DFT results

formula; system; method; remark; result
Al(CH3CH(CH2)CH3)2(hfac) adsorbed on Al/Cu-terminated θ-CuAl2(101); hfac: hexafluoroacetylacetonate; rev-vdW-DF2; the surface itself rearranges; "shortest interfacial O–Al bond, adsorbate O to surface Al 1.86 Å; shortest interfacial C–Cu bond, adsorbate C to surface Cu 2.09 Å; internal Al-C bond length of the adsorbate 1.98 Å; maximum C-C bond length within the adsorbate 1.55 Å; largest Al-O bond length inside the adsorbate 1.97 Å; largest O-C bond length inside the adsorbate 1.47 Å"
Ru(acac)3 adsorbed on Al-terminated RuAl(100) precovered with 11.2 H per nm²; 1.61 nm² cell, acac: acetylacetonate; rev-vdW-DF2; -; "shortest interfacial O–Al bond, adsorbate O to surface Al 1.75 Å; largest Ru-C bond length inside the adsorbate 2.35 Å; maximum C-C bond length within the adsorbate 1.52 Å; largest C-O bond length inside the adsorbate 1.40 Å; largest Ru-O bond length inside the adsorbate 2.20 Å"
EtOH adsorbed on chlorinated α-Al2O3(0001), with 5.1 terminal Cl and 5.1 bridging OH per nm²; coverage 0.73 per nm², intact; r2SCAN+rVV10; -; "closest bonding distance of adsorbate O to surface Al 2.08 Å; shortest O-H···O hydrogen bond length, from surface H to acceptor O 1.54 Å; largest Δr(C–O) upon adsorption 0.068 Å; largest Δr(O–H) upon adsorption 0.014 Å; largest Δr(C–H) upon adsorption -0.011 Å"